Simulation summary

[PET-OMat-S (machine-learned potential)] Ga3Co2Ti3(10-10) (P-62m), thickness t = 11.4 Å: surface energy = 2.05 J/m2
[MACE-MPA-0 (machine-learned potential)] SnRuLa3(010) (P2_1/m), thickness t = 10.9 Å: surface energy = 0.88 J/m2
[DFT-LDA] Sn7Y3(100) (Cmmm), thickness t = 6.5 Å (remark: doubtful: it includes the strain energy of another functional's geometry): surface energy = 1.12 J/m2
[PET-OMat-S (machine-learned potential)] Hf5MnFe4 (P4/mmm), (110) surface, 8.8 Å film: surface energy = 2.09 J/m2
[SOGGA] Zn4Pt5Sc(101) (P4/mmm), thickness t = 11.4 Å (remark: doubtful: it includes the strain energy of another functional's geometry): surface energy = 2.05 J/m2
[HISS] CaCo4In6 (I-42m), (001) surface, 14.3 Å film (remark: doubtful: it includes the strain energy of another functional's geometry): surface energy = 0.98 J/m2
[MACE-MPA-0 (machine-learned potential)] FeTlSe2(100) (C2/m), thickness t = 5.1 Å: surface energy = 0.15 J/m2
[DFT (PBEsol)] Y5ZrN6 (C2/m), (010) surface, 5.1 Å film: surface energy = 2.48 J/m2